Q: What does DD-PBE0 on HSE06 geometries give for a carbon–calcium defect pair (C_{O}–Ca_{Hf}) in baddeleyite-type hafnium oxide (charge -1, spin 1/2, on the O site with 3 Hf at a mean 2.08 Å, about C1 symmetry, nucleus: O with 3 Hf at 2.04 to 2.14 Å, 2.72 Å from the atom with the most spin) (remark: the sign means little, as η is near 1)?
A: The ¹⁷O nuclear quadrupole coupling e²Qq/h is -0.71 MHz.

Q: What does r2SCAN on HSE06 geometries give for a fluorine–hydrogen defect pair (F_{O}–H_{i}) in θ-alumina in C2/m (charge +1, spin 1/2, on the O site with 3 Al at a mean 1.83 Å, about C1 symmetry, nucleus: O with 4 Al at 1.77 to 2.00 Å, 2.25 Å from the atom with the most spin) (remark: this charge is never the stable one)?
A: The ¹⁷O nuclear quadrupole coupling e²Qq/h is -0.77 MHz and the N↑ − N↓ in the atom's Voronoi cell is 0.034 electrons.

Q: What does r2SCAN on HSE06 geometries give for a titanium–hydrogen defect pair (Ti_{Hf}–H_{i}) in HZO in Pc (polar orthorhombic phase, Hf and Zr in alternate (001) planes, charge -3, spin 1, about C1 symmetry, nucleus: O with 2 Zr at 2.05 to 2.33 Å, 1 H at 2.15 Å, 1 Hf at 2.17 Å and 1 Ti at 2.26 Å, 2.26 Å from the atom with the most spin)?
A: The ¹⁷O nuclear quadrupole coupling e²Qq/h is 0.70 MHz and the N↑ − N↓ in the atom's Voronoi cell is 0.025 electrons.

Q: What does r2SCAN on HSE06 geometries give for Hf on Zr's site next to N on O's site in monoclinic ZrO2 in P21/c (charge 0, spin 1/2, on the O site with 3 Zr at a mean 2.09 Å, about C1 symmetry, nucleus: O with 3 Zr at 2.17 to 2.27 Å and 1 Hf at 2.24 Å, 2.96 Å from the atom with the most spin) (remark: this charge is never the stable one)?
A: The ¹⁷O nuclear quadrupole coupling e²Qq/h is -0.88 MHz and the N↑ − N↓ in the atom's Voronoi cell is 0.015 electrons.

Q: What does r2SCAN on HSE06 geometries give for a substitutional rhodium impurity at the titanium site (Rh_{Ti}) in tetragonal strontium titanate (charge 0, spin 1/2, about C1 symmetry, nucleus: O with 2 Ti at 1.88 to 2.03 Å and 2 Sr at 2.65 to 2.69 Å, 4.25 Å from the atom with the most spin) (remark: some of the distortion may be the host's own)?
A: The ¹⁷O nuclear quadrupole coupling e²Qq/h is -0.86 MHz and the N↑ − N↓ in the atom's Voronoi cell is 0.012 electrons.

Q: What does PBEsol on HSE06 geometries give for Al on Si's site next to interstitial H in ZrSiO4 in I41/amd (charge -1, spin 1/2, about C1 symmetry, nucleus: O with 1 Si at 1.61 Å and 2 Zr at 2.21 to 2.22 Å, 2.22 Å from the atom with the most spin) (remark: this charge is never the stable one; the sign means little, as η is near 1)?
A: The ¹⁷O nuclear quadrupole coupling e²Qq/h is -2.37 MHz.

Q: What does PBEsol on HSE06 geometries give for a substitutional nickel impurity at the hafnium site (Ni_{Hf}) in tetragonal hafnium silicate in I41/amd (charge 0, spin 1, about C1 symmetry, nucleus: O with 1 Si at 1.63 Å, 1 Hf at 2.06 Å and 1 Ni at 2.14 Å, 2.14 Å from the atom with the most spin) (remark: the sign means little, as η is near 1)?
A: The ¹⁷O nuclear quadrupole coupling e²Qq/h is 3.36 MHz.

Q: What does r2SCAN on HSE06 geometries give for a gallium–hydrogen defect pair (Ga_{Mg}–H_{i}) in cubic magnesium oxide in Fm-3m (charge +1, spin 1/2, about C4v symmetry, nucleus: O with 1 H at 1.03 Å and 5 Mg at 1.93 to 2.18 Å, 1.03 Å from the atom with the most spin) (remark: this charge is never the stable one)?
A: The ¹⁷O nuclear quadrupole coupling e²Qq/h is -5.08 MHz and the N↑ − N↓ in the atom's Voronoi cell is 0.156 electrons.

Q: What does r2SCAN on HSE06 geometries give for F on O's site next to interstitial H in cubic Y2O3 in Ia-3 (charge -1, spin 1/2, about C1 symmetry, nucleus: O with 4 Y at 2.22 to 2.30 Å, 4.05 Å from the atom with the most spin) (remark: the sign means little, as η is near 1)?
A: The ¹⁷O nuclear quadrupole coupling e²Qq/h is 0.92 MHz.

Task: estimate the r2SCAN on HSE06 geometries result for a silicon–vacancy defect pair (Si_{La}–v_{La}) in hexagonal lanthanum oxide (charge -1, spin 1/2, about C1 symmetry, nucleus: O with 1 O at 2.40 Å and 4 La at 2.48 to 3.04 Å, with the most spin) (remark: this charge is never the stable one).
Answer: ¹⁷O nuclear quadrupole coupling e²Qq/h -12.0 MHz and N↑ − N↓ in the atom's Voronoi cell 0.705 electrons

Task: estimate the r2SCAN on HSE06 geometries result for a substitutional arsenic impurity at the germanium site (As_{Ge}) in rutile germanium dioxide in P42/mnm (charge 0, spin 1/2, about D2h symmetry, nucleus: O with 2 Ge at 1.87 Å and 1 As at 1.95 Å, 1.95 Å from the atom with the most spin, mean of 2 alike) (remark: this charge is never the stable one).
Answer: ¹⁷O nuclear quadrupole coupling e²Qq/h 8.11 MHz and N↑ − N↓ in the atom's Voronoi cell 0.066 electrons

Q: What does r2SCAN on HSE06 geometries give for Fe on Ga's site next to S on O's site in beta-Ga2O3 in C2/m (charge 0, spin 5/2, on the O site with 3 Ga at a mean 1.91 Å and the Ga site with 6 O at a mean 2.00 Å, about C1 symmetry, nucleus: O with 3 Ga at 1.88 to 2.10 Å and 1 Fe at 2.10 Å, 2.1 Å from the atom with the most spin)?
A: The ¹⁷O nuclear quadrupole coupling e²Qq/h is -2.66 MHz and the N↑ − N↓ in the atom's Voronoi cell is 0.093 electrons.